oxidation of the Ge-Ge bond of cluster-model germanium, GeH<sub>2</sub>(GeH<sub>3</sub>)-GeH<sub>3</sub>, by H<sub>2</sub>O<sub>2</sub> with added HF in water, 3 further explicit waters, etchant at 1 mol/L, its parts already together, one-step oxidation by ωB97M-V/C-PCM//B3LYP-D4 (remark: this method missed its lab check; probably too high, as this functional overestimates saddles with a long O-O bond) → Gibbs free energy of activation from the separated reactants, 2 × Ge–O formed, Ge–Ge and O–O broken, 2 H transferred, T = 25 °C 168.1 kJ/mol
non-crystalline In–Ga–Zn oxide with [In]:[Ga]:[Zn] = 2:3:1, Ga atom (bonded to 4 O; 3.82 Å from the defect) at an O vacancy (charge 0; the missing O was bonded to 2 In and 2 Ga; nearest metals In at 1.9 Å, Ga at 1.9 Å, Ga at 2.4 Å, In at 2.4 Å and In at 3.6 Å) by DFT-r2SCAN (remark: not checked against measurements; a learned potential made the glass; with the core hole its sign may differ) → Ga 1s binding energy shift without final-state effects, relative to the Ga average in the defect-free film 0.10 eV, ΔE<sub>B</sub>(Ga 1s, initial state) with respect to the same site in the defect-free cell -0.14 eV
a-Ga-Zn-O (cation ratio Ga:Zn = 1:5), O atom (bonded to 2 Ga and 1 Zn; 3.09 Å from the defect) at interstitial H (charge +1; as a hydroxyl; nearest metals Ga at 2.5 Å, Zn at 2.6 Å, Zn at 2.9 Å, Zn at 2.9 Å and Zn at 3.0 Å) by HSE06 on r²SCAN geometries (remark: such values missed their lab check; a learned potential made the glass) → ¹⁷O quadrupole coupling constant (C_Q) 4.84 MHz
Mo (space group #229), Ag randomly substituted for Mo, 6.0 per 100 lattice sites by DFT-PBEsol → density 10.5 g/cm^3, relative volume difference from the pristine crystal with the same number of sites (uncertain by 0.5 percentage points or more) 0.4 %
aniline adsorbed on fluorinated α-Al2O3(0001), with 5.1 terminal F and 5.1 bridging F per nm², coverage 0.73 per nm², intact by r²SCAN+rVV10 (remark: not checked against measurements) → binding energy to the surface (negative if bound) -1.56 eV
Zn<sub>2</sub>SiO<sub>4</sub> with an amorphous structure, reaction Zn-O + HCl → Zn-Cl + H-O of one molecule with one Zn-O bond, at one 1.92 Å bond picked for a low transition state and for a low product, with the attacked Zn bonded to 4 O, and the leaving O to 1 Si and 2 Zn at angles of 94° and 153° to the bond by rev-vdW-DF2 on r²SCAN+rVV10 geometries (remark: the same calculation in r2SCAN+rVV10 missed its lab check on reaction energies; a learned potential made the glass; other bonds change too; the search is unsure in glasses with a metal; the molecule splits at another bond first; the attacked bond doesn't fully break; counted from a lower form of the glass) → overall reaction energy from the free gas molecule and guest-free glass to the product (negative if downhill) -1.88 eV
single quintuple layer of In<sub>2</sub>SeTe<sub>2</sub> in the α-In<sub>2</sub>Se<sub>3</sub> type with Te-In-Se-In-Te atomic sheets from the bottom, in a form that is polar, but stacked as AbBaC, on the polar form's lattice by DFT-PBEsol (remark: not checked against measurements; the gap closes away from the polar form, so it's sensitive to the k-mesh) → energy relative to the polar form 16.84 meV per 5-atom cell
amorphous In-Ga oxide (In:Ga = 1:5), O atom (neighbours Ga at 1.75 Å (which has 4 O), Ga at 1.76 Å (4 O); 1.56 Å from the defect) at an O vacancy (charge +2; the missing O was bonded to 2 Ga; nearest metals Ga at 2.7 Å, Ga at 2.7 Å, Ga at 2.9 Å, Ga at 2.9 Å and Ga at 3.4 Å) by HSE06 ΔSCF on r²SCAN geometries (remark: not checked against measurements; a learned potential made the glass; includes a lasting rearrangement of the glass; without the cell's charged background, about 0.2 eV higher per unit of positive charge) → E<sub>B</sub>(O 1s) − ⟨E<sub>B</sub>(O 1s, defect-free film)⟩ -0.87 eV
hexagonal La<sub>2</sub>O<sub>3</sub> (space group #164), Ge<sub>La</sub>-Ge<sub>La</sub> associate, charge +1, spin 1/2, about C1 symmetry, nucleus: La with 7 O at 2.34 to 2.76 Å, 3.44 Å from the atom with the most spin, mean of 2 alike by DFT-HSE06 (remark: this charge is never the stable one) → N↑ − N↓ in the atom's Voronoi cell 0.002 electrons, f-projected spin magnetization within the atom's PAW sphere 0.001 electrons
Cl diffusion along the coherent interface of Rh(111) with Ru(0001), matched at 1:1 surface cells, rotated by 0°, Ru strained by -0.6% and -0.6% by DFT-PBEsol (remark: the same calculation in r2SCAN missed its lab check; an idealized interface) → energy of Cl in the substitutional position above its ground-state configuration there 0.00 eV, relative energy of the substitutional Cl–vacancy pair on Rh sites, referenced to the most stable Cl state there 0.74 eV, energy of the Cl interstitial/interstitialcy relative to the lowest-energy Cl configuration there 2.53 eV
β-Si<sub>3</sub>N<sub>4</sub>, Ti<sub>Si</sub>-Va<sub>N</sub> associate, charge +3, on the N site with 3 Si at 1.73 Å, atom: Si with 3 N at 1.66 Å, 2.4 Å from the defect by HSE06 ΔSCF on r²SCAN geometries (remark: such values missed their lab check; the frozen core may make Si's shifts 10 to 20% too large) → Si 2p core-electron binding energy shift (ΔCEBE) relative to the pristine lattice 2.20 eV
a-In-Ga-O (cation ratio In:Ga = 1:2), O atom (bonded to 1 In and 2 Ga; 2.85 Å from the defect) (the higher in coupling of 2 such) at an O vacancy holding two H (charge +2; as one H on metal and a hydroxyl; the missing O was bonded to 3 Ga; nearest metals Ga at 2.0 Å, Ga at 2.1 Å, Ga at 2.3 Å, Ga at 2.8 Å and Ga at 3.1 Å) by HSE06 on r²SCAN geometries (remark: such values missed their lab check; a learned potential made the glass) → ¹⁷O quadrupole coupling constant (C_Q) 5.25 MHz